{"compound": "B4NP3", "space_group": "#156", "method": "r2SCAN meta-GGA", "density [g/cm³]": 3.029, "mean distance to the nearest neighbour [Å]": 1.820, "lattice constant a [Å]": 3.062, "lattice constant c [Å]": 10.14, "mean distance from the B site to its first shell of neighbours [Å]": 1.878}
{"compound": "Pb2Sn2Se3Te", "space_group": "#8", "method": "DFT (PBEsol)", "volume [Å³/atom]": 28.5}